r2SCAN+rVV10 gives an isolated slab with 6 metal-atom layers built from bulk P21/c HfO2 in the (-111) orientation (with 2 H2O taken up on each face, doped with 2 Al for Hf and 1 O vacancy per 44 Å² cell, dopants in the second cation layer) (remark: not checked against measurements; sensitive to the arrangement of H) a change on doping in the vacuum-level step (face near the dopants minus far face) of -0.39 eV.
r2SCAN on r2SCAN+rVV10 geometries gives a t-HfO2 (101) slab in vacuum (P42/nmc, 6 cation layers) (indexed on a 3.6 × 3.6 × 5.2 Å cell, with 2 H2O taken up on each face, doped with 1 Ti for Hf per 45 Å² cell, dopants in the outermost cation layer at the face with the lower vacuum level before doping) (remark: not checked against measurements; includes the doped film's leaving its phase; sensitive to the arrangement of H) a change on doping in the vacuum-level step (face with the higher vacuum level before doping minus face with the lower vacuum level before doping) of 1.66 eV.